When CeScSe3 in Cmcm is calculated with r²SCAN, the mean Bader basin volume (Ce) is 20.7 Å³, the mean Bader basin volume (Sc) is 10.8 Å³ and the mean Bader basin volume (Se) is 31.1 Å³. We ran r²SCAN+rVV10 on γ-NH4Br in P4/nmm and found that its mean Bader basin volume (N) is 15.2 Å³, its mean Bader basin volume (H) is 2.9 Å³ and its mean Bader basin volume (Br) is 37.4 Å³. We ran r²SCAN on Ca2MnPt4Si3 in P-4m2 and found that its mean Bader basin volume (Ca) is 12.9 Å³, its mean Bader basin volume (Mn) is 12.2 Å³, its mean Bader basin volume (Pt) is 25.1 Å³ and its mean Bader basin volume (Si) is 12.9 Å³. When BaAgMgF6 in C2/m is calculated with r²SCAN, the mean Bader basin volume (Ag) is 15.5 Å³, the mean Bader basin volume (Ba) is 25.7 Å³, the mean Bader basin volume (Mg) is 4.4 Å³ and the mean Bader basin volume (F) is 14.6 Å³. When CaLa2Rh4Sb3 in P-4m2 is calculated with r²SCAN, the mean Bader basin volume (Ca) is 12.7 Å³, the mean Bader basin volume (La) is 22.9 Å³, the mean Bader basin volume (Rh) is 22.6 Å³ and the mean Bader basin volume (Sb) is 24.1 Å³. When SrAg6In2 in P4/mmm is calculated with r²SCAN, the mean Bader basin volume (Sr) is 21.4 Å³, the mean Bader basin volume (Ag) is 20.5 Å³ and the mean Bader basin volume (In) is 26.9 Å³. When LuRhO3 in Pnma is calculated with r²SCAN, the mean Bader basin volume (Lu) is 11.3 Å³, the mean Bader basin volume (Rh) is 11.5 Å³ and the mean Bader basin volume (O) is 10.8 Å³. We ran r²SCAN on SrSbTeO6 in P-31c and found that its mean Bader basin volume (Sr) is 18.1 Å³, its mean Bader basin volume (Sb) is 9.2 Å³, its mean Bader basin volume (Te) is 11.6 Å³ and its mean Bader basin volume (O) is 16.1 Å³. When K2CuGeBr5 in Cmc2_1 is calculated with r²SCAN+rVV10, the mean Bader basin volume (K) is 20.8 Å³, the mean Bader basin volume (Cu) is 16.7 Å³, the mean Bader basin volume (Ge) is 18.1 Å³ and the mean Bader basin volume (Br) is 36.1 Å³. When CsGaHP3O10 in Pca21 is calculated with r²SCAN, the mean Bader basin volume (Cs) is 38.4 Å³, the mean Bader basin volume (Ga) is 6.6 Å³, the mean Bader basin volume (H) is 1.2 Å³, the mean Bader basin volume (P) is 2.8 Å³ and the mean Bader basin volume (O) is 16.5 Å³. When ZrCu6Si2 in P4/mmm is calculated with r²SCAN, the mean Bader basin volume (Zr) is 14.1 Å³, the mean Bader basin volume (Cu) is 12.1 Å³ and the mean Bader basin volume (Si) is 15.3 Å³. We ran r²SCAN on Sc2SnP in Cmcm and found that its mean Bader basin volume (Sc) is 11.9 Å³, its mean Bader basin volume (Sn) is 31.4 Å³ and its mean Bader basin volume (P) is 30.7 Å³. We ran r²SCAN+rVV10 on La3BiN in P-1 and found that its mean Bader basin volume (La) is 26.5 Å³, its mean Bader basin volume (Bi) is 42.7 Å³ and its mean Bader basin volume (N) is 14.5 Å³. When Pt8Ga2Sb in C2/m is calculated with r²SCAN, the mean Bader basin volume (Pt) is 17.5 Å³, the mean Bader basin volume (Ga) is 9.8 Å³ and the mean Bader basin volume (Sb) is 15.7 Å³. We ran r²SCAN on Ba2Ag3ZnGa4 in P-4m2 and found that its mean Bader basin volume (Ba) is 26.6 Å³, its mean Bader basin volume (Ag) is 24.4 Å³, its mean Bader basin volume (Zn) is 19.7 Å³ and its mean Bader basin volume (Ga) is 21.4 Å³. We ran r²SCAN on W2CrRh9 in P4/mmm and found that its mean Bader basin volume (W) is 12.9 Å³, its mean Bader basin volume (Cr) is 10.1 Å³ and its mean Bader basin volume (Rh) is 14.6 Å³. We ran r²SCAN on BaCu4Ge2 in Cmmm and found that its mean Bader basin volume (Ba) is 26.6 Å³, its mean Bader basin volume (Cu) is 14.3 Å³ and its mean Bader basin volume (Ge) is 23.0 Å³. When Na2Ba4Tc2O11 in Amm2 is calculated with r²SCAN, the mean Bader basin volume (Na) is 8.1 Å³, the mean Bader basin volume (Ba) is 23.6 Å³, the mean Bader basin volume (Tc) is 9.6 Å³ and the mean Bader basin volume (O) is 14.7 Å³. When β′-LiNiPO4 is calculated with r²SCAN+U, the mean Bader basin volume (Li) is 3.1 Å³, the mean Bader basin volume (Ni) is 8.8 Å³, the mean Bader basin volume (P) is 2.8 Å³ and the mean Bader basin volume (O) is 13.1 Å³. When AlZr6N4 in Cmcm is calculated with r²SCAN, the mean Bader basin volume (Al) is 23.3 Å³, the mean Bader basin volume (Zr) is 14.0 Å³ and the mean Bader basin volume (N) is 12.8 Å³. We ran r²SCAN on BaAg2ZnGa in Imm2 and found that its mean Bader basin volume (Ba) is 26.9 Å³, its mean Bader basin volume (Ag) is 24.1 Å³, its mean Bader basin volume (Zn) is 19.6 Å³ and its mean Bader basin volume (Ga) is 22.2 Å³. We ran r²SCAN on Rb2GeSi3O9 in P6_3/m and found that its mean Bader basin volume (Rb) is 23.7 Å³, its mean Bader basin volume (Ge) is 5.8 Å³, its mean Bader basin volume (Si) is 2.8 Å³ and its mean Bader basin volume (O) is 15.0 Å³. When YPdCuZn in R3m is calculated with r²SCAN, the mean Bader basin volume (Y) is 15.8 Å³, the mean Bader basin volume (Pd) is 23.1 Å³, the mean Bader basin volume (Cu) is 17.7 Å³ and the mean Bader basin volume (Zn) is 15.6 Å³. When BaTe2F10 in C2/c is calculated with r²SCAN+rVV10, the mean Bader basin volume (Ba) is 22.9 Å³, the mean Bader basin volume (Te) is 15.1 Å³ and the mean Bader basin volume (F) is 13.8 Å³. When V6GaSn in Pm-3 is calculated with r²SCAN, the mean Bader basin volume (V) is 13.1 Å³, the mean Bader basin volume (Ga) is 18.6 Å³ and the mean Bader basin volume (Sn) is 22.6 Å³. When Ti2RhPdAl2 in P-6m2 is calculated with r²SCAN, the mean Bader basin volume (Ti) is 10.9 Å³, the mean Bader basin volume (Rh) is 26.0 Å³, the mean Bader basin volume (Pd) is 24.4 Å³ and the mean Bader basin volume (Al) is 8.6 Å³. We ran r²SCAN on Sr2Pd3AgGa4 in P-4m2 and found that its mean Bader basin volume (Sr) is 18.7 Å³, its mean Bader basin volume (Pd) is 24.2 Å³, its mean Bader basin volume (Ag) is 22.0 Å³ and its mean Bader basin volume (Ga) is 18.0 Å³. We ran r²SCAN on Nd3TaO7 in Cmcm and found that its mean Bader basin volume (Nd) is 16.5 Å³, its mean Bader basin volume (Ta) is 8.9 Å³ and its mean Bader basin volume (O) is 14.2 Å³. We ran r²SCAN on SrCaAu2P2 in P-3m1 and found that its mean Bader basin volume (Sr) is 18.2 Å³, its mean Bader basin volume (Ca) is 13.3 Å³, its mean Bader basin volume (Au) is 25.9 Å³ and its mean Bader basin volume (P) is 24.1 Å³. When La2CuTiSe5 in Cmc2_1 is calculated with r²SCAN, the mean Bader basin volume (La) is 21.4 Å³, the mean Bader basin volume (Cu) is 13.6 Å³, the mean Bader basin volume (Ti) is 11.2 Å³ and the mean Bader basin volume (Se) is 28.7 Å³. When La2ScAl in P2_1/m is calculated with r²SCAN, the mean Bader basin volume (La) is 29.4 Å³, the mean Bader basin volume (Sc) is 20.7 Å³ and the mean Bader basin volume (Al) is 34.4 Å³. We ran r²SCAN on NiCrTe3 in R-3 and found that its mean Bader basin volume (Ni) is 12.8 Å³, its mean Bader basin volume (Cr) is 12.5 Å³ and its mean Bader basin volume (Te) is 31.2 Å³.